{"compound": "MnCo4Ir2B5", "space_group": "No. 164", "method": "r2SCAN", "elastic shear modulus [GPa]": 98, "Young's modulus [GPa]": 260}